Calculated properties

| compound | case | functional | remark | Hirshfeld (stockholder) charge of ruthenium in the product [e] |
|---|---|---|---|---|
| gas-phase reaction Ru(C2H5)Cp(CO) + Si(NH2)(OSiH3)3 → RuH(NHSi(OSiH3)3)(C2H5)Cp(CO) | second reactant: a molecular model of an amino group on oxide; surface modeled: silicon oxynitride | ωB97X-D3(BJ) | a species has a lower, rearranged form | 0.44 |
| gas-phase oxidative addition Ru(cymene) + CH4 → RuH(cymene)(CH3) | cymene: p-cymene | ωB97X-D3(BJ) | - | 0.32 |